DFT results

With DFT-r2SCAN, we obtain for ScHfReIr7 [Amm2] a heat of formation of -0.62 eV atom⁻¹.